Computed values

## Ni5Sn (R32), in the ferromagnetic phase
AM05 results
remark: doubtful: it includes the strain energy of another functional's geometry
enthalpy of formation: -0.10 eV/atom

## AlBa2Mg4Sn3 (P-4m2)
r2SCAN results
enthalpy of formation: -0.48 eV/atom

## dimanganese phosphide (Mn2P) (I4/mcm)
SCAN+rVV10 results
enthalpy of formation: -0.07 eV/atom

## AlPt2Ti (P4/mmm)
HSE06 results
enthalpy of formation: -1.10 eV/atom